First-principles data

With PBEsol, we obtain for a neutral Ga vacancy (site 5 of 5) in InGa5AlSb7 (Cm) (42-atom cell, from the pure elements) (remark: doubtful) a defect formation energy of 2.04 eV.

With r2SCAN, we obtain for neutral interstitial Ni (Ni_i) in BiNi2Y5 (Fmmm, No. 69) (32-atom supercell, elemental reference states) a defect formation energy of 0.41 eV.

With r2SCAN-L, we obtain for a neutral Ga vacancy (V_Ga) (site 6 of 6) in Ga6NP5 (P3m1, No. 156) (48-atom supercell, elemental reference states) (remark: doubtful: it includes the strain energy of another functional's geometry) a defect formation energy of 4.06 eV.

Calculations on a neutral Be vacancy (V_Be) in BeS2Zn (I-42d, No. 122) (32-atom supercell, elemental reference states) with MACE-MPA-0 (machine-learned potential) yield a defect formation energy of 3.91 eV.

Calculations on a neutral N-on-C antisite defect (N_C) in CNO2Y4 (I4/mmm, No. 139) (32-atom supercell, elemental reference states) with LDA (remark: doubtful: it includes the strain energy of another functional's geometry) yield a defect formation energy of -3.28 eV.

Calculations on a neutral La vacancy (V_La) in hexagonal H3LaO3 (P6_3/m, No. 176) (28-atom supercell, elemental reference states) with PBEsol+D3(BJ) (remark: doubtful: it includes the strain energy of another functional's geometry) yield a defect formation energy of 14.32 eV.

Calculations on a neutral Si vacancy in MgNiSi (I4/mmm) (30-atom cell, from the pure elements) with BEEF-vdW (remark: doubtful: it includes the strain energy of another functional's geometry) yield a defect formation energy of 1.42 eV.

Calculations on a neutral In-on-Ti antisite defect (In_Ti) in InTi3 (Pm-3n, No. 223) (32-atom host supercell, Ti-rich regime) with r2SCAN yield a defect formation energy of 1.04 eV.

Calculations on a neutral Sb-on-Ge antisite (site 2 of 2) in La8Ge5Sb (I-4) (28-atom cell, from the pure elements) with vdW-DF2 (remark: doubtful: it includes the strain energy of another functional's geometry) yield a defect formation energy of -0.26 eV.

With r2SCAN, we obtain for a neutral In vacancy (V_In) in BaIn3Ru (Pm-3m, No. 221) (40-atom supercell, elemental reference states) a defect formation energy of 2.10 eV.

Calculations on a neutral Mg vacancy (14-fold site) in Mg4Zn3 (P6/mmm) (42-atom cell, Zn-rich) with r2SCAN (remark: doubtful) yield a defect formation energy of 0.86 eV.

Calculations on a neutral Si-on-Sn antisite (site 3 of 5) in Si7Ge2Sn5 (P1) (42-atom cell, from the pure elements) with HSE06 (remark: doubtful: it includes the strain energy of another functional's geometry) yield a defect formation energy of -0.03 eV.

With BEEF-vdW, we obtain for a neutral Cu vacancy (V_Cu) in AsCu3S4 (P-43m, No. 215) (32-atom supercell, elemental reference states) (remark: doubtful: it includes the strain energy of another functional's geometry) a defect formation energy of 0.36 eV.

With r2SCAN+D4, we obtain for neutral interstitial Ga (Ga_i) in ordered GaP0.25As0.25Sb0.5 (Amm2, No. 38) (32-atom supercell, elemental reference states) a defect formation energy of 2.28 eV.

With SevenNet-l3i5 (machine-learned potential), we obtain for a neutral Zn vacancy (V_Zn) (site 3 of 4) in HgTe3Zn2 (Pm, No. 6) (24-atom supercell, elemental reference states) a defect formation energy of 1.32 eV.

With r2SCAN+D3(BJ), we obtain for neutral interstitial S (S_i) in ordered Hf0.8Zr0.2S1.8Se0.2 (P3m1, No. 156) (45-atom supercell, elemental reference states) a defect formation energy of 1.26 eV.